Computed values

Formula  Symmetry  System  Method  Remark  Result
RbKCa$_{2}$P$_{2}$  P4mm  in the RbKCa$_{2}$As$_{2}$ lattice  PET-OMat-S (machine-learned potential)  -  lowest optical phonon at the zone centre (negative if imaginary) 39.91 cm⁻¹
IrAsTe  Pmn2$_{1}$  biaxial ε$_{∥}$ = -1%, (100) plane  optB86b-vdW  -  volume 20.6 Å³ per atom
ordered Cd$_{0.25}$Zn$_{0.75}$Te  Amm2  -  DFT-PBEsol  doubtful  static dielectric constant 11.8
FeCo$_{4}$Ge$_{3}$  P4/mmm  -  DFT-r2SCAN  -  bulk modulus 178 GPa